DFT results

r²SCAN ΔSCF predicts that a defect pair of a Ga monovacancy and Al incorporated on the Ga sublattice (V_Ga–Al_Ga) in InGaZnO₄ (space group P2/m, monoclinic) (Ga and Zn ordered in rows, charge -3, atom: O with 1 Al at 1.73 Å and 2 Zn at 1.88 to 2.01 Å, 1.7 Å from the defect) (remark: such values missed their lab check) has a core-level O 1s binding-energy shift (relative to the same site in the perfect crystal) of -2.22 eV, a core-level O 1s binding-energy shift (relative to the mean over O's sites in the perfect crystal) of -1.95 eV, an initial-state part of the O 1s shift (relative to the same site in the perfect crystal) of -2.50 eV and a final-state (screening) part of the O 1s shift (relative to the same site in the perfect crystal) of 0.28 eV.